Compound; Symmetry; System; Functional; Electronic DOS in a window of about ±0.4 eV centered on the Fermi energy [states/eV per atom]
Ta3Nb4C2N5; P3m1; Si(C) center (site 1 of 2), x_Si = 16.7%; PBEsol; 0.407